DFT results

orthorhombic CaZn$_{3}$O$_{4}$ in Amm2 / r²SCAN / mean electron effective mass 0.26 m_e
monoclinic AgGaP$_{2}$S$_{6}$ in C2 / HLE17 / mean electron effective mass 0.49 m_e
Ba2GaTaO6 in Fm-3m / HSE / calculated band gap 5.49 eV
cubic V$_{3}$Cr in Fm$\bar{3}$m, on the lattice of V3Mo / r²SCAN (remark: doubtful) / net magnetic moment 0.37 μB/atom
tetragonal ordered Sc$_{0.5}$Al$_{0.5}$N in P4/mmm, +1.2% biaxial strain in the (001) plane / r²SCAN / energy relative to the unstrained cell 3.770 meV/atom / mean in-plane stress, positive in tension 5.140 GPa
CsRbPtC2 in P3m1 / HSE / calculated band gap 1.95 eV
Be2SnGeP2As2 in C2 / GGA-PBEsol / hole mass (harmonic mean over directions) 0.190 m_e / shear modulus (Hill average) 51.71 GPa / Young's modulus (Hill average) 126.7 GPa / highest zone-centre vibration of the computed cell 585.0 cm⁻¹ / energy of mixing from BeSnPAs and BeGePAs in the I212121 structure 9.982 meV/atom / Poisson's ratio (Hill average) 0.225
Sc3SeO2 in Immm / HSE / density of states within about 0.2 eV of the Fermi level 0.483 states/eV per atom
paramontroseite VO$_{2}$, -1% biaxial strain in the (001) plane / GGA-PBEsol / net magnetic moment 0.33 μB/atom
cubic ordered Mg$_{0.75}$Cd$_{0.25}$ in Pm$\bar{3}$m / optB88-vdW / density of states within about 0.2 eV of the Fermi level 0.418 states/eV per atom
orthorhombic WMoIrCo in Pmmm, on the lattice of WMoIrPt / r²SCAN / net magnetic moment 0.16 μB/atom
monoclinic Zn$_{2}$CdHgS$_{3}$Se in Pm, -2.4% biaxial strain in the (001) plane / Stillinger-Weber (force field) / lowest optical phonon at the zone centre (negative if imaginary) 64.69 cm⁻¹